* Sc3Ni2 in P-3m1: r2SCAN electronic density of states at the Fermi level N(EF) 0.51 per eV per atom
* Ca3In2Cl8 in C2/m: r2SCAN+SOC valence-band spin splitting 0.00 meV, linear-in-k valence-band spin-splitting parameter 0.00 eV Å, conduction band spin-splitting energy 0.00 meV, linear spin-splitting coefficient of the conduction band 0.00 eV Å
* Mg2Pd8Si in Immm: r2SCAN ε2 at 0.5 eV excluding the intraband (Drude) term 69, ε2 at 0.75 eV excluding the intraband (Drude) term 42, ε2 at 1 eV excluding the intraband (Drude) term 37, ε2 at 1.25 eV excluding the intraband (Drude) term 28, ε2 at 1.5 eV excluding the intraband (Drude) term 27, ε2 at 2 eV excluding the intraband (Drude) term 20
* Ca3BiN in P63/mmc: r2SCAN+rVV10 enthalpy of formation -1.20 eV per atom
* Ti2Ni3Si4 in Cmce: r2SCAN unscreened plasma frequency 2.81 eV, Fermi velocity vF (rms) 3.04 ×10⁵ m/s, product of electrical resistivity ρ and carrier mean free path λ 20.3 ×10⁻¹⁶ Ω m², plasma frequency along the direction where it is lowest 2.15 eV, maximum plasma frequency 3.22 eV, best-axis ρλ 14.5 ×10⁻¹⁶ Ω m²
* Mn2O(PO4) in C2/c: r2SCAN+U Pugh ratio (K/G) 2.14, longitudinal acoustic velocity 7.48 km s⁻¹, sound velocity vT (shear mode) 4.01 km s⁻¹, Debye sound velocity vD 4.48 km s⁻¹, θD 590 K, κph,min 1.7 W/m-K
* NiNb2O6 in P42/mnm: r2SCAN+U shifted to the HSE06 gap no(589 nm) 2.42, RI at 589 nm (along c) 2.51
* Sr2Ag3Zn4Ga in P-4m2: r2SCAN absorption cross section per unit volume of a small sphere in water from 400 to 700 nm 22 μm²/μm³, absorption cross section per unit volume of a small sphere in water from 700 to 1350 nm 3.5 μm²/μm³
* cesium copper tribromide (CsCuBr3) in C2221: r2SCAN+rVV10 me*[010] 3.6 m₀, electron effective mass along a 9.8 m₀, effective mass of electrons along the crystallographic c axis 16 m₀
* La2Ni3RuSi4 in P-4m2: r2SCAN absorption cross section per unit volume of a small sphere in water from 400 to 700 nm 17 μm²/μm³, absorption cross section per unit volume of a small sphere in water from 700 to 1350 nm 6.3 μm²/μm³
* Ag6Ga2Al in P-1: r2SCAN width of the photon-energy range with hyperbolic dispersion 0.00 eV, mean imaginary part of the interband dielectric function from 800 to 2500 nm 46
* Ta2NbMoB4 in Amm2: r2SCAN reflectivity at 450 nm 45 %, reflectivity at 550 nm 54 %, reflectivity at 633 nm 57 %, reflectivity at 650 nm 58 %